* Pd3In2Sb (Cmcm): DFT-r2SCAN per-atom electron population of the occupied Pd(4d) states 9.3, occupied Pd 4d band center relative to the Fermi level -3.35 eV, per-atom electron population of the occupied In(5s) states 1.3, occupied In 5s band center relative to the Fermi level -5.45 eV, per-atom electron population of the occupied In(5p) states 1.8, occupied In 5p band center relative to the Fermi level -3.15 eV
* NaTe6 (C2/c): r²SCAN+rVV10 per-atom electron population of the occupied Te(5s) states 1.9, occupied Te 5s band center relative to the Fermi level -11.37 eV, per-atom electron population of the occupied Te(5p) states 4.1, occupied Te 5p band center relative to the Fermi level -3.03 eV
* C8H7BaNO5 (P-1): r²SCAN+rVV10 per-atom electron population of the occupied Ba(5p) states 6.0, occupied Ba 5p band center relative to the valence band maximum -10.93 eV, per-atom electron population of the occupied C(2p) states 2.5, occupied C 2p band center relative to the valence band maximum -5.13 eV, per-atom electron population of the occupied O(2p) states 4.9, occupied O 2p band center relative to the valence band maximum -3.37 eV
* ordered RuAs0.5P1.5 (Pm): DFT-r2SCAN per-atom electron population of the occupied P(3p) states 3.3, occupied P 3p band center relative to the valence band maximum -3.81 eV
* K4BaU3O12 (Im-3m): DFT-r2SCAN per-atom electron population of the occupied U(5f) states 2.5, occupied U 5f band center relative to the valence band maximum -1.83 eV, per-atom electron population of the occupied O(2p) states 4.7, occupied O 2p band center relative to the valence band maximum -2.04 eV
* CaCrFeC2 (I-4m2): DFT-r2SCAN per-atom electron population of the occupied Cr(3d) states 5.2, occupied Cr 3d band center relative to the Fermi level -2.93 eV, per-atom electron population of the occupied Fe(3d) states 6.8, occupied Fe 3d band center relative to the Fermi level -2.83 eV, per-atom electron population of the occupied C(2p) states 3.5, occupied C 2p band center relative to the Fermi level -4.25 eV
* RbMnInCl4 (P21/m): r²SCAN+U+rVV10 per-atom electron population of the occupied In(5p) states 0.9, per-atom electron population of the occupied Cl(3p) states 5.6, occupied Cl 3p band center relative to the valence band maximum -2.61 eV
* YPt2In2 (P4/nmm): DFT-r2SCAN per-atom electron population of the occupied Y(4d) states 1.8, occupied Y 4d band center relative to the Fermi level -2.60 eV, per-atom electron population of the occupied Pt(5d) states 9.0, occupied Pt 5d band center relative to the Fermi level -3.33 eV, per-atom electron population of the occupied In(5s) states 1.1, occupied In 5s band center relative to the Fermi level -6.32 eV
* C20H18I2N2O6Pd (P-1): r²SCAN+rVV10 per-atom electron population of the occupied N(2p) states 2.9, occupied N 2p band center relative to the valence band maximum -5.34 eV, per-atom electron population of the occupied H(1s) states 0.6, occupied H 1s band center relative to the valence band maximum -6.02 eV, per-atom electron population of the occupied Pd(4d) states 8.9, occupied Pd 4d band center relative to the valence band maximum -2.65 eV
* TiP4O12 (Pbcn): DFT-r2SCAN per-atom electron population of the occupied Ti(3d) states 1.9, occupied Ti 3d band center relative to the valence band maximum -4.04 eV, per-atom electron population of the occupied P(3p) states 1.1, occupied P 3p band center relative to the valence band maximum -5.74 eV, per-atom electron population of the occupied O(2p) states 5.0, occupied O 2p band center relative to the valence band maximum -3.02 eV
* La2Pt3In4 (Pnma): DFT-r2SCAN per-atom electron population of the occupied In(5s) states 1.1, occupied In 5s band center relative to the Fermi level -5.94 eV, per-atom electron population of the occupied In(5p) states 2.1, occupied In 5p band center relative to the Fermi level -3.11 eV
* AlNb3(PO4)6 (R3): DFT-r2SCAN per-atom electron population of the occupied O(2p) states 5.0, occupied O 2p band center relative to the valence band maximum -3.02 eV
* Ba2BiSbS5 (Cmc21): r²SCAN+rVV10 per-atom electron population of the occupied Ba(5p) states 6.0, occupied Ba 5p band center relative to the valence band maximum -13.32 eV, per-atom electron population of the occupied Bi(6s) states 2.0, occupied Bi 6s band center relative to the valence band maximum -11.07 eV, per-atom electron population of the occupied Bi(6p) states 2.2, per-atom electron population of the occupied Sb(5s) states 1.9
* La2PdAg (P21/m): DFT-r2SCAN per-atom electron population of the occupied La(5d) states 2.1, occupied La 5d band center relative to the Fermi level -1.84 eV, per-atom electron population of the occupied La(4f) states 0.1, occupied La 4f band center relative to the Fermi level -1.94 eV, per-atom electron population of the occupied Pd(4d) states 9.2, occupied Pd 4d band center relative to the Fermi level -3.42 eV
* Sc3Zn2Al4 (C2/m): DFT-r2SCAN per-atom electron population of the occupied Sc(3d) states 2.0, occupied Sc 3d band center relative to the Fermi level -1.62 eV, per-atom electron population of the occupied Zn(3d) states 9.9, occupied Zn 3d band center relative to the Fermi level -7.53 eV, per-atom electron population of the occupied Al(3p) states 2.7, occupied Al 3p band center relative to the Fermi level -2.83 eV
* boyleite (ZnSO4·4H2O): r²SCAN+rVV10 per-atom electron population of the occupied Zn(3d) states 10, occupied Zn 3d band center relative to the valence band maximum -3.31 eV, per-atom electron population of the occupied H(1s) states 0.4, occupied H 1s band center relative to the valence band maximum -6.88 eV, per-atom electron population of the occupied S(3p) states 1.2, occupied S 3p band center relative to the valence band maximum -5.92 eV